Calculated properties

Formula & Space group & Case & Method & Result & experiment \\
\hline
Hf3TiSb2 & Immm & (001) surface, ending in Hf over Sb & r2SCAN meta-GGA & displacement of surface hafnium atoms away from the middle of the slab -0.37 Å & - \\
Sc2S3 & Fddd & - & r2SCAN meta-GGA & enthalpy of formation -2.20 eV/atom & formation enthalpy = -1171.5 kJ/mol (298 K) \\
GaAs & - & carbon–zinc complex ($\mathrm{C_{As}}$–$\mathrm{Zn_{Ga}}$) & r2SCAN meta-GGA & pairing energy (($\mathrm{C_{As}}$–$\mathrm{Zn_{Ga}}$)[2-] formed from $\mathrm{C_{As}}$[-] + $\mathrm{Zn_{Ga}}$[-], energy released on pairing) -0.38 eV & - \\
cubic Hf$_{3}$GeO$_{8}$(110) & #215 & top layer HfGeO$_{4}$, then 2 O, from the bulk band edges & r2SCAN meta-GGA & ionisation energy 7.06 eV & - \\